Computed values

formula, space group, method, result
As1 Cu2 Ga1 Se4, I4̄2m, r²SCAN shifted to the HSE06 gap, ordinary refractive index at 589 nm 3.19; refractive index at 589 nm for light polarized along c 3.82
C₈H₇KS₂, P2₁/c, r²SCAN+rVV10 shifted to the HSE06 gap, principal refractive index at 589 nm (axis inclined 38° to c) 1.83; refractive index at 589 nm for light polarized along b 2.00; refractive index at 589 nm for light polarized at 45° to a 2.16
CsBi3S5, Pnma, r²SCAN shifted to the HSE06 gap + spin-orbit coupling, real part of the refractive index for E ∥ a at 589 nm 3.79; refractive index at 589 nm for light polarized along b 4.20; refractive index at 589 nm for light polarized along c 4.04
thallium fluoride Tl₃F₄, R3̄m, r²SCAN shifted to the HSE06 gap, ordinary refractive index at 589 nm 1.85; refractive index at 589 nm for light polarized along c 1.86
Se2 Te1 Zn3, Cc, r²SCAN+rVV10 shifted to the HSE06 gap, refractive index at 589 nm for light polarized at 34° to a 2.78; refractive index at 589 nm for light polarized along b 2.78; principal refractive index at 589 nm (axis inclined 14° to c) 2.79
cesium strontium scandium fluoride CsSrScF₆, Imma, r²SCAN shifted to the HSE06 gap, real part of the refractive index for E ∥ a at 589 nm 1.45; refractive index at 589 nm for light polarized along b 1.47; refractive index at 589 nm for light polarized along c 1.47
Ag2HgSnSe2S2, C2, r²SCAN+rVV10 shifted to the HSE06 gap, principal refractive index at 589 nm (axis inclined 11° to c) 2.95; refractive index at 589 nm for light polarized along b 2.96; refractive index at 589 nm for light polarized at 15° to a 3.17
As2 Bi4 S3, P3̄m1, r²SCAN+rVV10 shifted to the HSE06 gap, ordinary refractive index at 589 nm 7.75; refractive index at 589 nm for light polarized along c 7.43
C₅H₁₂Br₃Cu₂N, P1̄, r²SCAN+rVV10 shifted to the HSE06 gap, refractive index at 589 nm normal to the ab plane 1.79; n(589 nm) at 5° from the b axis 1.83; refractive index n for 589 nm light polarised nearly normal to the b–c plane 1.84
FeS6F2, P-1, r²SCAN+rVV10 shifted to the HSE06 gap, refractive index at 589 nm for light polarized at 3° to a 2.04; n(589 nm) at 37° from the b axis 2.42; principal refractive index at 589 nm (axis inclined 48° to c) 2.82
strontium lead telluride Sr₄PbTe₅, I4/mmm, r²SCAN shifted to the HSE06 gap + spin-orbit coupling, ordinary refractive index at 589 nm 3.25; refractive index at 589 nm for light polarized along c 3.06
C₁₂H₉ClN₄Pt, C2/c, r²SCAN+rVV10 shifted to the HSE06 gap, principal refractive index at 589 nm (axis inclined 30° to c) 1.63; refractive index at 589 nm for light polarized along b 2.21; refractive index at 589 nm for light polarized at 20° to a 2.27
Mg1 O12 P3 Sn1 Ti1, R3c, r²SCAN+U shifted to the HSE06 gap, ordinary refractive index at 589 nm 1.68; refractive index at 589 nm for light polarized along c 1.70
sodium bromide NaBr₃, Pnma, r²SCAN+rVV10 shifted to the HSE06 gap, real part of the refractive index for E ∥ a at 589 nm 2.72; refractive index at 589 nm for light polarized along b 1.66; refractive index at 589 nm for light polarized along c 2.42
CdMnBr4, R-3m, r²SCAN+U+rVV10 shifted to the HSE06 gap, ordinary refractive index at 589 nm 2.03; refractive index at 589 nm for light polarized along c 1.99
bismuth gallium tantalum oxide Bi₂GaTaO₇, Imma, r²SCAN shifted to the HSE06 gap, real part of the refractive index for E ∥ a at 589 nm 2.55; refractive index at 589 nm for light polarized along b 2.43; refractive index at 589 nm for light polarized along c 2.49
francium silver copper fluoride Fr₂AgCuF₆, I4/mmm, r²SCAN shifted to the HSE06 gap, ordinary refractive index at 589 nm 2.76; refractive index at 589 nm for light polarized along c 5.48
Al3 Ca2 O13 Si3, P2₁/m, r²SCAN shifted to the HSE06 gap, refractive index at 589 nm for light polarized along b 1.84; refractive index at 589 nm for light polarized at 3° to a 1.82; 589 nm index of refraction with vibration direction nearly normal to (001) 1.97
calcium silver neptunium chloride CaAg₂NpCl₈, P2/m, r²SCAN+rVV10 shifted to the HSE06 gap, refractive index at 589 nm for light polarized at 41° to a 1.97; refractive index at 589 nm for light polarized along b 2.04; principal refractive index at 589 nm (axis inclined 44° to c) 2.34
rubidium thallium cobalt fluoride Rb₃Tl₃CoF₈, R3̄m, r²SCAN+U shifted to the HSE06 gap, ordinary refractive index at 589 nm 1.70; refractive index at 589 nm for light polarized along c 1.68
Cr1 O5 P1, Cc, r²SCAN+U shifted to the HSE06 gap, refractive index at 589 nm for light polarized at 24° to a 1.89; principal refractive index at 589 nm (axis inclined 35° to c) 1.95; refractive index at 589 nm for light polarized along b 1.97
copper nickel fluoride CuNiF₄, Cmmm, r²SCAN+U shifted to the HSE06 gap, real part of the refractive index for E ∥ a at 589 nm 1.59; refractive index at 589 nm for light polarized along b 1.55; refractive index at 589 nm for light polarized along c 1.57
Ho₂Ge₂O₇ pyrogermanate, -, r²SCAN shifted to the HSE06 gap, ordinary refractive index at 589 nm 1.85; refractive index at 589 nm for light polarized along c 1.83
lithium gold bromide LiAuBr₂, R3̄m, r²SCAN+rVV10 shifted to the HSE06 gap, ordinary refractive index at 589 nm 1.95; refractive index at 589 nm for light polarized along c 2.29